DFT results

Formula  Space group  Theory  G-modulus [GPa]  Young's modulus of elasticity [GPa]  Poisson's ratio (μ)  D_calc [g/cm^3]  Bulk modulus B [GPa]  Elastic anisotropy (universal index)
BaPtZn2  R3m  r2SCAN  19.7  53.3  0.35  7.95  56.8  1.8